DFT results

| Formula | Space group | System | Method | Remark | Result |
|---|---|---|---|---|---|
| Ba2PbV6O18 | C222 | - | HISS | - | arithmetic mean of the Voigt and Reuss shear moduli 21.82 GPa; Young's modulus (Voigt–Reuss–Hill average) 58.09 GPa; highest phonon frequency at q = 0 for the cell used in the calculation 1073 cm⁻¹; Poisson's ratio νH in the Hill approximation 0.332; vL (polycrystal) 4.472 km/s; shear sound speed (polycrystalline) 2.245 km/s |
| S3SeTiW | #156 | - | r²SCAN+D3(BJ) | - | crystal density 5.894 g cm⁻³; average nearest-neighbor distance 2.436 Å; unit-cell parameter a 3.277 Å; unit cell dimension c 12.33 Å; average W-site bond length (6 nearest neighbors) 2.475 Å |
| CrGeSTe | #166 | - | HSE | doubtful: it relaxed to a cell whose proportions differ from the given one's by over 8% | magnetic moment 1.0 Bohr magnetons per atom |
| Li5Pd | #189 | fixed Mg5Pd cell | revTPSS | - | DOS near EF (about ±0.2 eV) 0.358 states/eV per atom |